First-principles data

r²SCAN gives Ga$_3$BNSb$_3$ (Cm, No. 8) (remark: without LO-TO splitting) an ω$_{max}$(Γ) of 906 cm^-1.
PET-OMat-S (machine-learned potential) predicts that the sodium niobium telluride NaNbTe2 (P-6m2, #187) (remark: without LO-TO splitting) has an ω$_{max}$(Γ) of 261 cm^-1.
BEEF-vdW predicts that MgPt$_2$In (Pmm2, No. 25) (remark: without LO-TO splitting) has an ω$_{max}$(Γ) of 229 cm^-1.
r²SCAN predicts that Sr2Mg3O5 (Immm) (remark: without LO-TO splitting) has an ω$_{max}$(Γ) of 605 cm^-1.